Simulation summary

According to DFT (r2SCAN), HfNiRhZn (I-4m2) has a ρ × λ (worst axis) of 42.4 ×10⁻¹⁶ Ω m².